First-principles data

Rb2MnF4 [I4/mmm] was studied in DFT (PBEsol), where its volume per atom equals 17.7 Å^3/atom. Within r2SCAN+rVV10+SOC, SrAg2Al2 [P4/nmm] is found to have an enthalpy of formation of -0.25 eV atom⁻¹. Within TASK, Sc2ZrPd [P4/mmm] ((001) plane strained biaxially by -0.5%) is found to have a Fermi velocity averaged over the Fermi surface of 3.295 10⁵ m/s. Within r2SCAN meta-GGA, YAu4Ag2 [I4/mmm] ((001) plane strained biaxially by -2%) is found to have an out-of-plane strain ε⊥ for the (001) orientation of 2.046 %.